r2SCAN on r2SCAN+rVV10 geometries predicts that a surface Ge atom (bonded to 3 Ge, and to O of the adsorbate; 0.7 Å below the adsorbate-free surface's top heavy atom) beside intact adsorbed MeOH on clean Ge(100)-p(2×2) surface with asymmetric dimers (adsorbate coverage of 0.78 per nm²) has a ground-state partial charge on Ge from Bader analysis of 0.25 e and a Bader charge of Ge with the core hole (hole charge included) of 0.05 e. DFT (r2SCAN) gives the H interstitial (H_i) in tetragonal GeO2 (charge +1, atom: Ge with 6 O at 1.83 to 2.01 Å, 2.4 Å from the defect) a ground-state q_Bader(Ge) of 2.58 e and a change in Ge Bader charge relative to the perfect crystal of 0.00 e. r2SCAN on r2SCAN+rVV10 geometries predicts that a surface Ge atom (bonded to H, Si and Ge, and to Si of the adsorbate; 0.1 Å above the adsorbate-free surface's top heavy atom) beside reacted SiCl2 (inserted into a surface Ge-Si bond) on Si0.5Ge0.5(100)-(2×1), with one H on each dimer atom (coverage 0.82 per nm²) (remark: one random arrangement of the alloy; other products may be lower) has a ground-state partial charge on Ge from Bader analysis of 0.09 e and a Bader charge of Ge with the core hole (hole charge included) of -0.42 e.